Computed values

According to SCAN+rVV10, Mg2NbRh4In [P4/mmm] has an enthalpy of formation of -0.7 eV atom⁻¹. At the LDA level, intermetallic Y2Ag3 [I4/mmm] (fixed Sc2Ag3 cell) shows a calculated band gap of 0.0 eV. At the PBEsol level, KNa2RbAg2Bi2 [Pm] (remark: doubtful) shows a mean clamped-ion dielectric constant of 11.15 and a long-wavelength index of refraction (isotropic average) of 3.339. According to MACE-MPA-0 (machine-learned potential), Ag2AlBS4 [I-4] (remark: without LO-TO splitting) has a highest Γ-point phonon frequency of 540 cm-1.